Computed values

r2SCAN+rVV10 run on wz-Al0.75Sc0.25N with Si and compensating vacancies on 6.25% and 2.08% of the cation lattice sites, respectively, stress-free, one quasi-random Al32Sc12Si3N48 cell, single domain (remark: not checked against measurements) finished: elastic constant C11 = 324 GPa, elastic constant C12 = 145 GPa, elastic constant C13 = 119 GPa, elastic constant C33 = 241 GPa, elastic constant C44 = 101 GPa
r2SCAN+rVV10 run on β-Si3N4(0001) with 6.0 surface NH2 and 6.0 surface NH species per square nanometre, reaction N-Zr(C5H5)(NMe2)2* + NH3 → N-Zr(C5H5)(NH2)(NMe2)* + HNMe2 (co-reactant's ligand exchange; following N-H* + ZrCp(NMe2)3 → N-Zr(C5H5)(NMe2)2* + HNMe2; the grafted Zr is bonded to one NH of the surface), 1.50 nm² cell finished: Bader charge of the reacting Zr atom at the transition state = 2.36 e, Bader charge of the reacting H atom at the transition state = 0.49 e
DD-r2SCAN run on 4H-SiC (P63mc), In substitutional on Si (In_Si), on the hexagonal site of Si, net spin 1 μB at charge 0 and 0 μB at charge -1 (remark: such barriers missed their lab check, and real ones can be far lower) finished: Marcus capture barrier (hole capture at charge -1) = 0.05 eV
transition-state theory on r2SCAN+rVV10 run on amorphous SiO2 surface bearing 4.1 OH groups per nm², Mo(C6H6)2 adsorbed, 1.45 nm² cell, gas at 10 Pa (remark: not checked against measurements; a structure isn't fully relaxed; one patch of a glass that a learned potential made; the slab has a lower form) finished: log10 of the equilibrium fractional coverage by the intact molecule, ignoring reactions (250 °C) = -3.6
PBEsol + defect scattering theory run on vanadium silicide (VSi2) (P6222), vanadium self-interstitial (remark: not checked against measurements; only the initial slope, as a whole at.% may add far less; a host atom left its site as it relaxed) finished: residual resistivity in the dilute limit (averaged over directions) = 71.3 μΩ cm per at.%
PBE0-D3(BJ) run on gas-phase reaction ScCp2Me → ScCp2 + Me finished: Sc-C distance to the leaving ligand in the reactant = 2.224 Å, total Wiberg-Mayer bond order to the leaving ligand = 0.74, relaxed force constant of the bond that breaks = 145 N/m, Bader charge on the leaving ligand in the reactant = -0.64 e, electronic dissociation energy to unrelaxed fragments = 320 kJ/mol
transition-state theory with Eckart tunneling on r2SCAN-D4//ωB97X-D3(BJ) run on the gas-phase reaction HfCpCl3 + Si(OH)(CH3)(OSiH3)2 → Hf(OSi(CH3)(OSiH3)2)Cl3 + CpH, second reactant: a molecular model of a silanol beside a methyl; surface modeled: a low-k organosilicate (remark: not checked against measurements; another of the model's groups binds in the highest saddle, which may lie too low) finished: log10 of the rate constant in cm³ molecule⁻¹ s⁻¹ (100 °C, high-pressure limit) = -23.4, log10 of the rate constant in cm³ molecule⁻¹ s⁻¹ (200 °C, high-pressure limit) = -22.4, log10 of the rate constant in cm³ molecule⁻¹ s⁻¹ (300 °C, high-pressure limit) = -21.6, log10 of the rate constant in cm³ molecule⁻¹ s⁻¹ (400 °C, high-pressure limit) = -21.1
HSE06 ΔSCF on r2SCAN geometries run on InGaZnO4 (P2/m), Se on O's site, Ga and Zn ordered in rows, charge 0, on the O site with 1 Ga at 1.94 Å and 3 In at 2.21 to 2.23 Å, atom: O with 2 Ga at 1.90 to 1.92 Å and 2 Zn at 2.05 Å, 4.2 Å from the defect (remark: such values missed their lab check) finished: core-level O 1s binding-energy shift (relative to the same site in the perfect crystal) = 0.33 eV, core-level O 1s binding-energy shift (relative to the mean over O's sites in the perfect crystal) = 0.40 eV
r²SCAN run on amorphous InGaZnO_x (In/Ga/Zn molar ratio 3/2/1), In atom (bonded to 5 O; 2.62 Å from the defect) at an O vacancy (charge +2; the missing O was bonded to 2 In and 1 Ga; nearest metals In at 2.2 Å, Ga at 2.3 Å, In at 2.6 Å, In at 3.0 Å and Ga at 3.4 Å) (remark: such values missed their lab check, which had only other elements; a learned potential made the glass) finished: quadrupole coupling C_Q of ¹¹⁵In = -510 MHz, field-gradient asymmetry η = 0.52
r2SCAN+rVV10 on r2SCAN geometries run on interstitially incorporated Mg in amorphous Si3N4, charge +2, Fermi level at mid-gap, mean over cells' lowest sites (remark: not checked against measurements; a learned potential made the glass; the guest binds to a flaw of the glass in some cells) finished: solution energy (against bulk Mg) = -0.47 eV, solution energy (against a free Mg atom) = -2.29 eV
HSE06 on r2SCAN geometries run on amorphous InGaZnO_x (In/Ga/Zn molar ratio 2/1/1), Ga atom (bonded to 4 O; 3.49 Å from the defect) at an O vacancy holding two H (charge 0; as two H on metals; the missing O was bonded to 4 In; nearest metals In at 1.9 Å, In at 2.4 Å, In at 2.6 Å, In at 3.5 Å and In at 3.6 Å) (remark: such values missed their lab check; a learned potential made the glass; includes a lasting rearrangement of the glass) finished: quadrupole coupling C_Q of ⁷¹Ga = -13.1 MHz
HSE06 run on one N atom replacing one O atom in amorphous In-Ga oxide (In:Ga atomic ratio 1:2), at an O site originally bonded to Ga at 1.86 Å, Ga at 1.87 Å, Ga at 2.06 Å (remark: a learned potential made the glass; not checked against measurements, and a related check on crystals missed; the RPA puts such levels lower in energy; one site in one model) finished: transition level below conduction band (+1/-1) = 1.09 eV
rev-vdW-DF2 run on pristine Ru(0001), ordered monolayer of the alcohol C4H10O (R-OH → RO* + ½ H2, R = butyl), 3.97 molecules per nm², 1 per cell (remark: this kind of calculation missed its lab check; such changes were mostly too negative) finished: change in work function on coating = -1.96 eV
PBE0-D3(BJ)/SMD//B3LYP-D4 with no outer waters run on aqueous conversion of [Hf(NH2O)(OH)(H2O)5]²⁺ (distorted dodecahedral, singlet, ligand bound by 1 O on N and 1 amine N) to [Hf(NH2OH)(OH)2(H2O)3]²⁺ (octahedral, singlet, ligand bound by 1 O on N, protonated at amine N), balanced by liquid water; ligand, in any protonation state: hydroxylamine (remark: not checked against measurements) finished: standard Gibbs energy change at 25 °C = -10.0 kJ/mol
r2SCAN+rVV10 run on M-phase (P21/c) Hf0.5Zr0.5O2 (001) film with 2 layers of metal ions and vacuum on both sides, Hf and Zr in alternate planes, with 2 × (O replaced by 2 F) on each face per 27 Å² cell (remark: not checked against measurements) finished: mean cation Bader charge in cation layer 1 (counted from the face with the higher vacuum level) = 2.76 e, mean cation Bader charge in cation layer 2 (counted from the face with the higher vacuum level) = 2.76 e
HSE06-D3(BJ)//r2SCAN+rVV10 run on fluorinated (010)-oriented beta-phase Ga2O3, fluorine areal density 11.6×10¹⁴ cm⁻², reaction Ga* + 3 F* + 2 CH4(g) → Ga vacancy + GaF(CH3)2(g) + 2 HF(g) at a top Ga atom (originally bonded to 3 F and 2 O), 1.37 nm² cell (remark: r2SCAN+rVV10 missed its lab check on which materials etch; the surface is metastable, as it has a lower form) finished: overall reaction energy per atom removed = 5.77 eV
r2SCAN+rVV10 run on monolayer GeSe in the SnS structure, at +2% strain along the zigzag axis with the other axis held, relaxed from a polar start (remark: not checked against measurements) finished: valence band maximum relative to the vacuum above (at 0.78 of the way from Γ to X) = -5.079 eV, conduction band minimum relative to the vacuum above (at 0.76 of the way from Γ to Y) = -3.324 eV
PBE0-D3(BJ) on r2SCAN+rVV10 geometries run on BPSG dielectric containing three boron and two phosphorus atoms per 14 silicon atoms (represented by Si28B6P4O75), reaction Si-O + NH3 → Si-NH2 + H-O of one molecule with one Si-O bond, at one 1.64 Å bond picked as typical, with the attacked Si bonded to 4 O, and the leaving O to 2 Si at an angle of 128° to the bond (remark: the glass is a bond-switching model) finished: calculated gap of the cell at Γ (before the molecule comes) = 7.81 eV, calculated gap of the cell at Γ (with the molecule beside it, before it reacts) = 7.59 eV, calculated gap of the cell at Γ (at the transition state) = 7.40 eV, calculated gap of the cell at Γ (in the product) = 7.01 eV
PBE0-D3(BJ) run on gas-phase reaction SiCl3(OH) → SiCl3 + OH (remark: not checked against measurements) finished: bond dissociation enthalpy at 298 K = 514.9 kJ/mol, reaction entropy at 298 K and 1 bar = 152 J/(mol K)
HSE06 run on Cl_S defect in a free-standing 1T-PtS2 monolayer (remark: the spin is unsure; such sites, shapes and spins missed their lab check) finished: net spin moment (charge -1) = 2 μB
scalar-relativistic MP2 run on isolated Ru⁰–Ba⁰ atom pair, lowest electronic state found, classical scattering by the repulsive part of the potential, by centre-of-mass energy (remark: not checked against measurements; less sure, as one determinant describes the pair poorly; far from CCSD(T), as second order isn't enough) finished: momentum-transfer cross section (at 1000 eV) = 1.99 Å², momentum-transfer cross section (at 3000 eV) = 1.08 Å²
rev-vdW-DF2 run on SiBr2 adsorbed on the Mo(110) surface (remark: some starts fell apart, so it may be short-lived) finished: shortest bond from adsorbate Br to surface Mo = 2.90 Å, shortest bond from adsorbate Si to surface Mo = 2.45 Å, Br-Si bond length within the adsorbate = 2.41 Å
PBEsol on r2SCAN+rVV10 geometries run on a free-standing (110) film of 8 cation layers cut from monoclinic (P21/c) HfO2, with 1 NH3 taken up on each face per 38 Å² cell (remark: not checked against measurements) finished: surface energy (mean of both faces, relative to the crystal and free NH3 at 0 K) = 0.88 J/m2, energy relative to the bulk monoclinic (P21/c) phase and free NH3 at 0 K = 261.1 meV per cation, energy change from the bare film (per NH3 taken up, negative if favorable) = -1.528 eV
r²SCAN run on Zr5Ir3 intermetallic (P63/mcm), r2SCAN structure finished: ballistic conductance per area (across the (0001) plane) = 0.538 ×10¹⁵ S/m², ballistic conductance per area (across the (10-10) plane) = 0.281 ×10¹⁵ S/m², ballistic conductance per area (across the (11-20) plane) = 0.280 ×10¹⁵ S/m², ballistic conductance per area (across the (10-11) plane) = 0.483 ×10¹⁵ S/m²
transition-state theory on rev-vdW-DF2//r2SCAN+rVV10 run on bare Cu(111) surface, reaction Hf(NMe2)4 → C8H23HfN4* + H* (by C-H scission; Hf(NMe2)4 = tetrakis(dimethylamido)hafnium) at a full inhibitor layer of HCOOH (bound by HCOOH → CHO2* + ½ H2; 6.7 per nm²), less one molecule per cell,, 1.48 nm² cell, gas at 10 Pa (remark: not checked against measurements; an unconfirmed saddle; assumes that the H is carried off; the inhibitors move aside, over an unknown barrier; with estimated vibrations) finished: log10 of the net rate per site in s⁻¹, ignoring competing reactions (150 °C) = 4.1, log10 of the net rate per site in s⁻¹, ignoring competing reactions (250 °C) = 3.5, log10 of the net rate per site in s⁻¹, ignoring competing reactions (350 °C) = 2.3
r²SCAN run on amorphous In-Ga-Zn oxide (In:Ga:Zn = 4:1:1), O atom (bonded to 4 In; 3.42 Å from the defect) at an O vacancy (charge +2; the missing O was bonded to 3 In and 1 Zn; nearest metals In at 2.4 Å, In at 2.6 Å, Zn at 2.6 Å, In at 2.7 Å and In at 3.3 Å) (remark: not checked against measurements; a learned potential made the glass; without the cell's charged background, about 0.2 eV higher per unit of positive charge; with the core hole its sign may differ) finished: initial-state O 1s binding-energy shift (relative to its element's mean in the defect-free film) = 0.47 eV, initial-state O 1s binding-energy shift (relative to the same atom without the defect) = 0.10 eV
r²SCAN run on In2O3 in the amorphous state, O atom (bonded to 4 In; to 3 In without the defect; 2.89 Å from the defect) at interstitial H (charge -1; as H on metal; nearest metals In at 1.7 Å, In at 2.0 Å, In at 3.0 Å, In at 3.1 Å and In at 3.1 Å) (remark: not checked against measurements; a learned potential made the glass; usually not the lowest form at this charge; includes a lasting rearrangement of the glass; without the cell's charged background, about 0.2 eV higher per unit of positive charge; with the core hole its sign may differ) finished: initial-state O 1s binding-energy shift (relative to its element's mean in the defect-free film) = -0.17 eV, initial-state O 1s binding-energy shift (relative to the same atom without the defect) = -0.10 eV
ωB97M-V//ωB97X-D3(BJ) run on gas-phase dissociation CH2=CHCN⁺ → CHCHCN⁺ (rearranged) + H, parent molecule: acrylonitrile (remark: not checked against measurements) finished: dissociation energy at 0 K = 3.07 eV
rev-vdW-DF2 run on N/CoAl(110) adlayer system with atomic N on the mixed Al/Co termination, 0.91 nm² cell (remark: the surface itself rearranges) finished: work function (11.0 per nm²) = 4.62 eV, mean Bader charge per adsorbate (11.0 per nm²) = -1.82 e, work function (13.2 per nm²) = 4.55 eV, mean Bader charge per adsorbate (13.2 per nm²) = -1.78 e
optB88-vdW//rev-vdW-DF2 run on decomposition of chemisorbed or physisorbed Al(CH3)2Cl2 to surface-bound Al(CH3)2Cl and Cl on Al/Rh-terminated RhAl(110) (remark: this method puts whole depositions too far uphill) finished: reaction energy (each species adsorbed separately) = -0.29 eV
PBEsol run on In cluster of 6 atoms on the hydroxylated α-Al2O3(0001) surface, with 15.3 bridging OH per nm², lowest form found, unreacted with the surface (remark: the same calculation in r2SCAN+rVV10 missed its lab check) finished: binding energy per atom against isolated adatoms (positive if bound) = 1.03 eV, energy to detach one atom as an isolated adatom = 1.69 eV, binding energy per atom against free atoms (positive if bound) = 1.90 eV, energy to split into adsorbed clusters of 4 and 2 atoms = 2.12 eV, energy to split into adsorbed clusters of 3 and 3 atoms = 2.64 eV
rev-vdW-DF2//r2SCAN+rVV10 run on fluorine-terminated rutile SnO2(110) at 9.3 F nm⁻², reaction Sn* + F* + H2(g) → SnH* + HF(g) at a top Sn atom (originally bonded to 5 O and 1 F), 1.29 nm² cell (remark: not checked against measurements; a state may be metastable; sensitive to the slab's thickness) finished: reaction energy of the ligand's uptake = 0.33 eV